DFT results

[RPBE-D3//r2SCAN+rVV10] ZnEt2 adsorbed on fluorinated α-Al2O3(0001), with 5.1 terminal F and 5.1 bridging F per nm², coverage 0.73 per nm², reacted: split into ZnC2H5 (on F) and C2H5 (on Al), 1 Zn-C bond opened (remark: not checked against measurements; other products may be lower): reactive adsorption energy from the gas (negative if exothermic) = -1.02 eV